Computed values

crystal, symmetry, case, method, remark, result
tetragonal Cs2IrCl4Br2, I4/mmm, "point defect Al_{Ir}, 1 out of 4", r²SCAN, -, density of states within about 0.4 eV of the Fermi level 0.571 states/eV per atom; spin polarisation near the Fermi level -47.00 %; net spin moment of the cell 3.992 μB; largest spin moment on one atom 0.715 μB
trigonal Zr5TiN6, P-3m1, -, mBEEF, -, density of states within about 0.4 eV of the Fermi level 0.343 states/eV per atom
beta-aluminum titanate, Cmcm, "point defect Te_{Al}, 1 out of 12", TASK, -, net spin moment of the cell 1 μB; largest spin moment on one atom 0.775 μB
trigonal IrRhPd, P-3m1, "(10-10)-oriented surface, slab thickness = 7.0 Å", HSE03, -, density of states within about 0.2 eV of the Fermi level 0.979 states/eV per atom
pyrite-type SiN2, -, "vanadium incorporated on the Si sublattice, 1 out of 16", mBEEF, -, substitution energy 2.51 eV
FrGaSSe, P-1, "(100) surface, 11.1 Å film", GGA-PBEsol, -, ionization potential 5.20 eV
tetragonal FeCo5Ni2, I4/mmm, -, HSE, doubtful: it includes the strain energy of another functional's geometry, formation energy -0.15 eV/atom
tetragonal CaPd4P2, P4_2/mnm, -, HSE, -, density of states within about 0.4 eV of the Fermi level 0.412 states/eV per atom